r2SCAN predicts that Ti2Ir3Zn2 (C2/m, monoclinic) has a real part of the relative permittivity at 633 nm of 13 and an imaginary part of the dielectric function at 633 nm of 25.
r2SCAN gives Zr2NiPdSn2 (Pm, monoclinic) a 5s-projected electron count per Sn site in the occupied bands of 1.4, an occupied Sn 5s band center relative to the valence band maximum of -7.69 eV, a 5p-projected electron count per Sn site in the occupied bands of 3.1 and an occupied Sn 5p band center relative to the valence band maximum of -2.50 eV.
r2SCAN+U+rVV10 gives K2AgCu2Cl6 (C2/m, monoclinic) a daylight transmittance of a 10 nm film of 90 %, a width of the energy range where the principal components of Re ε differ in sign of 0.23 eV and a mean imaginary dielectric constant ε₂ due to interband transitions at wavelengths of 800 to 2500 nm of 1.9.
r2SCAN predicts that InTa2S4 (Imm2, orthorhombic) has an elastic stiffness C11 of 165 GPa, an elastic stiffness C12 of 12.4 GPa, an elastic stiffness C13 of 46.1 GPa, an elastic stiffness C22 of 72.8 GPa, an elastic stiffness C23 of 10.6 GPa and an elastic stiffness C33 of 163 GPa.
r2SCAN predicts that ordered Mg0.5Cd0.5 (Pmma, orthorhombic) has an elastic stiffness C11 of 85.6 GPa, an elastic stiffness C12 of 34.7 GPa, an elastic stiffness C13 of 34.8 GPa, an elastic stiffness C22 of 84.0 GPa, an elastic stiffness C23 of 30.2 GPa and an elastic stiffness C33 of 90.1 GPa.
r2SCAN with spin–orbit coupling predicts that CsK2Cu3As2 (R-3m, rhombohedral) has a spin-orbit-induced spin splitting in the valence band of 0.00 meV, a coefficient α of the SOC-induced valence-band spin splitting of 0.00 eV Å, a SOC-induced conduction-band spin splitting of 0.00 meV and a spin-splitting parameter α of the conduction band of 0.00 eV Å.
r2SCAN predicts that Tl3CuF6 (R-3m, rhombohedral) has a calculated direct gap Eg^dir of 0.85 eV and a calculated energy gap including spin-orbit interaction of 0.83 eV.
r2SCAN predicts that ZrCo4Ag (F-43m, cubic) has a DOS at the Fermi level of 1.01 per eV per atom.
r2SCAN predicts that ordered Hg0.5Zn0.5S (Pna21, orthorhombic) has a CBM effective mass of 0.13 m_e.
r2SCAN predicts that Hf4Ti2In3N3 (C2/c, monoclinic) has a N(EF) with SOC of 0.41 per eV per atom.
r2SCAN gives Ni2Pd3Pt (C2/m, monoclinic) a magnetic moment on the platinum atom of 0.40 μ_B.
r2SCAN predicts that ScNiIrIn (F-43m, cubic) has a bulk modulus B of 160 GPa.
r2SCAN gives ScHfRh2 (P4/mmm) a DOS at the Fermi level of 0.65 per eV per atom.
r2SCAN with spin–orbit coupling gives Bi2CdPtO6 (R3) a spin-orbit-induced spin splitting in the valence band of 120 meV, a coefficient α of the SOC-induced valence-band spin splitting of 0.52 eV Å, a SOC-induced conduction-band spin splitting of 35 meV and a spin-splitting parameter α of the conduction band of 0.39 eV Å.
r2SCAN gives CaCoIrP2 (I-4m2, tetragonal) a DOS at the Fermi level of 0.33 per eV per atom.
r2SCAN gives TaVAl (Imma) an EFG Vzz (Ta) of -6.82 ×10²¹ V/m², an EFG asymmetry (Ta) of 0.00, a modulus of the tantalum nuclear quadrupole coupling e²Qq/h of 523 MHz, a highest NQR transition frequency for Ta of 112 MHz, an EFG Vzz (V) of 1.61 ×10²¹ V/m² and an EFG asymmetry (V) of 0.29.
r2SCAN+U predicts that Na3Tl2NiO6 (C2/m) has an effective mass mn* for electrons 7° away from the a axis of 3.7 m_e, an electron m* (∥ b) of 8.8 m_e and a me* at 7° from the ab-plane normal of 10 m_e.
r2SCAN+rVV10 shifted to the HSE06 gap gives YPS4 (yttrium thiophosphate) (C2/m, monoclinic) a calculated absorption onset relative to the band gap of 0.42 eV, an E_onset (direct absorption, α = 10/μm) of 3.76 eV, an α_dir(589 nm) of 0.00 per μm and a photovoltaic efficiency limit of a 0.5 μm film from direct optical transitions of 4.5 %.
r2SCAN predicts that YHfP2 (R-3m, rhombohedral) has a formation energy per atom of -1.64 eV atom⁻¹.
HSE06 gives VI2 (vanadium diiodide) (R-3m, rhombohedral) a calculated bandgap of 3.68 eV.
r2SCAN+rVV10 predicts that Na3IBr2 (Immm) has an electron density-of-states effective mass of 0.31 m_e, an effective conduction band density of states (300 K) of 4.4e+18 cm^-3, a ΔE to next CB of 2.17 eV, an effective mass (holes) of 1.3 m_e, a m*_DOS,h of 4.0 m_e and an effective density of states in the valence band at 300 K of 2e+20 cm^-3.
r2SCAN predicts that Ti3NiGa2 (P4/mmm, tetragonal) has a max. atomic-sphere spin moment ms of 0.47 μ_B.
r2SCAN gives MgZrRh2 (P4/mmm, tetragonal) a plasma energy of 3.31 eV, a vF,rms of 6.72 ×10⁵ m/s, a ρ0 × λ of 31.3 ×10⁻¹⁶ Ω m², a minimum plasma frequency of 3.15 eV, a largest principal plasma frequency of 3.39 eV and a resistivity–mean free path product along the best axis of 31.0 ×10⁻¹⁶ Ω m².
r2SCAN+U+rVV10 predicts that Bi3Mn4O12(NO3) (P312) has a 6s-projected electron count per Bi site in the occupied bands of 1.7, an occupied Bi 6s band center relative to the valence band maximum of -8.70 eV, a 6p-projected electron count per Bi site in the occupied bands of 1.3, an occupied Bi 6p band center relative to the valence band maximum of -4.43 eV, a 3d-projected electron count per Mn site in the occupied bands of 4.8 and an occupied Mn 3d band center relative to the valence band maximum of -4.46 eV.
r2SCAN predicts that Bi2Cu2HfO4Se2 (I4/mmm) has a formation energy per atom of -1.50 eV atom⁻¹.
r2SCAN gives Ca2Ni3AlP4 (P-4m2) a D_calc of 4.51 g/cm³.
r2SCAN+rVV10 predicts that BaLaCuSe3 (Cmcm, orthorhombic) has an elastic stiffness C11 of 98.8 GPa, an elastic stiffness C12 of 34.8 GPa, an elastic stiffness C13 of 21.4 GPa, an elastic stiffness C22 of 61.6 GPa, an elastic stiffness C23 of 31.5 GPa and an elastic stiffness C33 of 92.0 GPa.
r2SCAN gives Ni19Ge12 (C2, monoclinic) a DOS at the Fermi level of 0.57 per eV per atom.
r2SCAN gives SrRuO3 (SRO) (P21/m, monoclinic) a CBM effective mass of 8.60 m_e.
r2SCAN+rVV10 predicts that K3Np2PuS6 (C2/m, monoclinic) has a V/N of 26.9 Å^3/atom.
r2SCAN predicts that Ca3RuO6 (P21/c, monoclinic) has an elastic stiffness C44 of 67.1 GPa, an elastic stiffness C55 of 46.6 GPa, an elastic stiffness C66 of 56.5 GPa, an elastic stiffness C15 of -0.8 GPa, an elastic stiffness C25 of 13.9 GPa and an elastic stiffness C35 of -18.3 GPa.
r2SCAN+U predicts that Rb3CdNp2O9 (P3m1, trigonal) has an E_above_hull of 54 meV atom⁻¹ and a D_calc of 6.91 g/cm³.